Calculated properties

Calculations on a neutral nitrogen monovacancy in rock salt TiN (32-atom cell, N-rich) with r²SCAN yield a formation enthalpy of 3.20 eV. With TPSS, we obtain for a neutral nitrogen monovacancy (next to 1 Al and 3 B) in AlBN2 (R3m, rhombohedral) (28-atom cell, from the pure elements) (remark: doubtful: it includes the strain energy of another functional's geometry) a formation enthalpy of 4.11 eV. Calculations on a neutral Se vacancy in a sheet of WSe2 (36-atom cell, W-rich) with PET-OMat-S (machine-learned potential) yield a formation enthalpy of 2.08 eV. With PBEsol, we obtain for neutral germanium on the gallium site (6-fold site) in GaAlGeO5 (Pc, monoclinic) (32-atom cell, from the pure elements) (remark: doubtful: it includes the strain energy of another functional's geometry) a formation enthalpy of 2.19 eV. With PBEsol, we obtain for a neutral oxygen monovacancy (next to 4 Al) in Al4SnO8 (C2/m, monoclinic) (39-atom cell, from the pure elements) a formation enthalpy of 6.61 eV. With MACE-MPA-0 (machine-learned potential), we obtain for a neutral hydrogen interstitial defect in K2WCl6 (Fm-3m, cubic) (36-atom cell, from the pure elements) a formation enthalpy of 2.34 eV. Calculations on neutral aluminum on the carbon site (6-fold site) in rhombohedral Al4C3 (under -1.5% of biaxial strain in the (0001) plane, 28-atom cell, C-rich) with PBEsol yield a formation enthalpy of 5.51 eV. With PET-MAD-S 1.6 (machine-learned potential), we obtain for a neutral tungsten monovacancy in WMo3N4 (P-6m2, hexagonal) (32-atom cell, from the pure elements) a formation enthalpy of -0.19 eV. Calculations on a neutral carbon monovacancy in Ti2CN (R-3m, rhombohedral) (28-atom cell, from the pure elements) with PET-MAD-S 1.6 (machine-learned potential) yield a formation enthalpy of 1.25 eV. Calculations on neutral lead on the sulfur site (4-fold site) in PbZnS2 (P63mc, hexagonal) (32-atom cell, from the pure elements) with rev-vdW-DF2 yield a formation enthalpy of 2.81 eV. Calculations on a neutral palladium monovacancy in PdAu (R-3m, rhombohedral) (under +0.75% of biaxial strain in the (0001) plane ({111} on the underlying cubic axes), 32-atom cell, Pd-rich) with MACE-MPA-0 (machine-learned potential) yield a formation enthalpy of 1.07 eV. With PBE, we obtain for a neutral P-on-Sb antisite in Al4N2SbP (Pm) (32-atom cell, from the pure elements) a formation enthalpy of -1.63 eV. Calculations on a neutral oxygen monovacancy (4-fold site) in Sr2PbO4-type Cd2SnO4 (28-atom cell, from the pure elements) with MACE-MPA-0 (machine-learned potential) yield a formation enthalpy of 3.90 eV. Calculations on a neutral cadmium monovacancy (site 4 of 5) in Cd5HgS6 (P3m1, trigonal) (36-atom cell, from the pure elements) with PBE+D3(BJ) (remark: doubtful: it includes the strain energy of another functional's geometry) yield a formation enthalpy of 3.66 eV. Calculations on a neutral Cd vacancy (next to 4 Se) in Cd5SSe4 (Imm2) (30-atom cell, from the pure elements) with r²SCAN+D3(BJ)-ATM (remark: doubtful: it includes the strain energy of another functional's geometry) yield a formation enthalpy of 3.97 eV. Calculations on neutral silicon on the germanium site in WGe2SiO8 (Immm, orthorhombic) (24-atom cell, from the pure elements) with PBE yield a formation enthalpy of -2.36 eV. With PET-OMAD-S (machine-learned potential), we obtain for a neutral hydrogen interstitial defect in Si3Ge2Sn (Imm2, orthorhombic) (30-atom cell, from the pure elements) a formation enthalpy of 1.03 eV. Calculations on a neutral H interstitial in InGaAl2O6 (Cm) (30-atom cell, from the pure elements) with r²SCAN (remark: doubtful: it includes the strain energy of another functional's geometry) yield a formation enthalpy of 1.73 eV. With PBEsol, we obtain for a neutral Mn-on-Cr antisite in MnCr2O4 (I41md) (28-atom cell, from the pure elements) a formation enthalpy of 0.97 eV. With r²SCAN, we obtain for neutral niobium on the titanium site in TiTaNbC3 (Imm2, orthorhombic) (30-atom cell, from the pure elements) (remark: doubtful: it includes the strain energy of another functional's geometry) a formation enthalpy of 0.99 eV. With PBEsol, we obtain for a neutral S vacancy (site 2 of 5) in Zn6S5Se (P3m1) (36-atom cell, from the pure elements) a formation enthalpy of 3.65 eV. Calculations on a neutral silicon monovacancy in β-Si3N4 (28-atom cell, Si-rich) with PBE+D3(BJ) (remark: doubtful: it includes the strain energy of another functional's geometry) yield a formation enthalpy of 11.39 eV. Calculations on a neutral N vacancy (site 1 of 2) in beta-Sn3N4 (P63/m) (28-atom cell, Sn-rich) with PBE+D3(BJ) (remark: doubtful: it includes the strain energy of another functional's geometry) yield a formation enthalpy of 1.47 eV. Calculations on a neutral vacancy in diamond cubic Si (Fd-3m, cubic) (32-atom cell, from the pure elements) with SevenNet-0 (machine-learned potential) yield a formation enthalpy of 2.17 eV. In the lab, Si (Fd-3m) shows a vacancy formation energy of 4 eV (single crystal, approximate value, deduced from VH4 complex concentration, quenching of hydrogen-doped samples). With PBEsol, we obtain for a neutral oxygen monovacancy (site 5 of 8) in Sc3Zn2InO8 (Cm, monoclinic) (28-atom cell, from the pure elements) a formation enthalpy of 4.22 eV. Calculations on neutral titanium on the iridium site in TiIrSi2 (P21/m, monoclinic) (32-atom cell, from the pure elements) with r²SCAN yield a formation enthalpy of 0.84 eV. With PBE, we obtain for a neutral silicon monovacancy (site 2 of 2) in Pd6GeSi2 (P3, trigonal) (27-atom cell, from the pure elements) a formation enthalpy of 2.57 eV. With SevenNet-l3i5 (machine-learned potential), we obtain for a neutral Al interstitial in Al3InO6 (R3) (40-atom cell, from the pure elements) a formation enthalpy of 4.84 eV. With LDA, we obtain for a neutral tellurium monovacancy (site 2 of 2) in Sn2SSeTe2 (P3m1, trigonal) (24-atom cell, from the pure elements) a formation enthalpy of 0.50 eV. With PBEsol+D3(BJ), we obtain for neutral phosphorus on the gallium site (next to 4 As) in Ga4PAs3 (Amm2, orthorhombic) (under -1.5% of biaxial strain in the (001) plane, 48-atom cell, from the pure elements) (remark: doubtful: it includes the strain energy of another functional's geometry) a formation enthalpy of 2.46 eV. Calculations on a neutral zirconium monovacancy (site 1 of 2) in Hf3Zr2S3Se7 (P3m1, trigonal) (45-atom cell, from the pure elements) with PET-OMat-S (machine-learned potential) (remark: doubtful: it includes the strain energy of another functional's geometry) yield a formation enthalpy of 7.05 eV. Calculations on a neutral germanium monovacancy in Pt3PdGeSi3 (Pm, monoclinic) (32-atom cell, from the pure elements) with r²SCAN (remark: doubtful: it includes the strain energy of another functional's geometry) yield a formation enthalpy of 0.35 eV.